compound  space group  functional  result
InRh2Ti2  P4/mbm  r2SCAN meta-GGA  titanium 3d density of states at the Fermi energy per eV per titanium atom 1.13; rhodium 4d density of states at the Fermi energy per eV per rhodium atom 0.33; indium 5s density of states at the Fermi energy per eV per indium atom 0.041; indium 5p density of states at the Fermi energy per eV per indium atom 0.44
Sr4SbAs  P4/mmm  r²SCAN+rVV10  strontium 4d density of states at the Fermi energy per eV per strontium atom 0.52; antimony 5s density of states at the Fermi energy per eV per antimony atom 0.026; antimony 5p density of states at the Fermi energy per eV per antimony atom 0.069; arsenic 4s density of states at the Fermi energy per eV per arsenic atom 0.032; arsenic 4p density of states at the Fermi energy per eV per arsenic atom 0.075
ordered In0.75Al0.25Te  Pmn2_1  r²SCAN+rVV10  indium 5s density of states at the Fermi energy per eV per indium atom 0.22; indium 5p density of states at the Fermi energy per eV per indium atom 0.11; aluminum 3p density of states at the Fermi energy per eV per aluminum atom 0.080; tellurium 5s density of states at the Fermi energy per eV per tellurium atom 0.016; tellurium 5p density of states at the Fermi energy per eV per tellurium atom 0.20
Co6FeTi  P4/mmm  r2SCAN meta-GGA  titanium 3d density of states at the Fermi energy per eV per titanium atom 0.31; iron 3d density of states at the Fermi energy per eV per iron atom 0.40; cobalt 3d density of states at the Fermi energy per eV per cobalt atom 0.59
NbSrBa2O6  C2/m  r2SCAN meta-GGA  barium 5d density of states at the Fermi energy per eV per barium atom 0.083; strontium 4d density of states at the Fermi energy per eV per strontium atom 0.047; niobium 4d density of states at the Fermi energy per eV per niobium atom 0.010; oxygen 2p density of states at the Fermi energy per eV per oxygen atom 0.98
Fe4IrGa  P4/mmm  r2SCAN meta-GGA  iron 3d density of states at the Fermi energy per eV per iron atom 0.47; iridium 5d density of states at the Fermi energy per eV per iridium atom 0.39; gallium 4s density of states at the Fermi energy per eV per gallium atom 0.037; gallium 4p density of states at the Fermi energy per eV per gallium atom 0.18
La4As3Te  Pmmm  r²SCAN+rVV10  lanthanum 5d density of states at the Fermi energy per eV per lanthanum atom 0.42; lanthanum 4f density of states at the Fermi energy per eV per lanthanum atom 0.057; arsenic 4s density of states at the Fermi energy per eV per arsenic atom 0.001; arsenic 4p density of states at the Fermi energy per eV per arsenic atom 0.063; tellurium 5s density of states at the Fermi energy per eV per tellurium atom 0.001; tellurium 5p density of states at the Fermi energy per eV per tellurium atom 0.050
Ag3PdSr2  Pmm2  r2SCAN meta-GGA  strontium 4d density of states at the Fermi energy per eV per strontium atom 0.43; palladium 4d density of states at the Fermi energy per eV per palladium atom 0.16; silver 4d density of states at the Fermi energy per eV per silver atom 0.033